Calculated properties

Formula	Space group	Functional	Result
tetragonal Hg2SiSe4	I-4	r2SCAN+rVV10	⟨V_Bader⟩(Hg) 25.8 Å3; ⟨V_Bader⟩(Si) 8.8 Å3; ⟨V_Bader⟩(Se) 30.1 Å3
orthorhombic BeNaB3O6	Pna2_1	HSE06	calculated minimum direct band gap 7.20 eV; calculated Eg (with SOC) 7.18 eV
orthorhombic Ag2PdCa	Cmcm	r2SCAN	⟨V_Bader⟩(Ca) 14.1 Å3; ⟨V_Bader⟩(Pd) 21.8 Å3; ⟨V_Bader⟩(Ag) 23.0 Å3
tetragonal Fe7Mn	I4/mmm	r2SCAN	intraband plasma frequency 5.13 eV; Fermi velocity vF (rms) 4.33 ×10⁵ m/s; resistivity–mean free path product (ρλ) 10.6 ×10⁻¹⁶ Ω m²; minimum unscreened plasma frequency 5.12 eV; max. plasma freq. 5.15 eV; ρλ product along the best axis 9.88 ×10⁻¹⁶ Ω m²